r2SCAN+U run on orthorhombic VO2 (Pmma) finished: energy lowering from the most stable collinear to a spiral spin structure = 0.0 meV per magnetic atom, turn angle per unit length of the magnetic spiral = 0 ° per nm, angular deviation δθ from collinearity for the nearest twisted spin pair in the magnetic spiral = 0.00 °, portion of the energy cost of twisting the magnetic order offset by frustrated couplings = 10 %
DFT (r2SCAN) run on monoclinic VCa4O5 (C2/m) finished: energy lowering from the most stable collinear to a spiral spin structure = 0.0 meV per magnetic atom, angular deviation δθ from collinearity for the nearest twisted spin pair in the magnetic spiral = 0.00 °, turn angle per unit length of the magnetic spiral = 0 ° per nm